Simulation summary

Task: estimate the HSE06 result for N on O's site next to N on O's site in rutile SnO2 (P42/mnm) (charge +2, spin 1, about C1 symmetry, nucleus: Sn with 5 O at 2.01 to 2.08 Å and 1 N at 2.24 Å, 2.93 Å from the atom with the most spin).
Answer: ∫(ρ↑ − ρ↓) dV over the atom's Voronoi cell 0.041 electrons, PAW-sphere s spin population of the atom 0.020 electrons, p contribution to the site's PAW-sphere spin magnetisation 0.021 electrons, d contribution to the site's PAW-sphere spin magnetisation 0.017 electrons and f component of the site's PAW-sphere spin magnetisation 0.003 electrons